Simulation summary

homogeneous gas-phase protolytic reaction between Pt(CH2CHCH2)2 and HI producing Pt(CH2CHCH2)I and CH3CHCH2
functional: ωB97X-D3(BJ)
d(Pt–I) of the new bond in the first product: 2.51 Å
Pt–I Mayer bond order in the first product (new bond): 1.02
Pt Hirshfeld charge (first product): 0.20 e
H–C internuclear separation for the new bond in the second-listed product: 1.10 Å
Mayer bond order of the second product's new hydrogen–carbon bond: 0.96